## In4Al3As2Sb5 (Cm), Zn substituting for Al (next to 4 Sb), 1 in 9
r2SCAN results
a-axis lattice constant: 7.638 Å
b-axis lattice constant: 4.411 Å
unit-cell parameter c: 25.54 Å
mean dopant–neighbour distance over the 4 closest atoms: 2.648 Å
volume change per atom: -0.547 %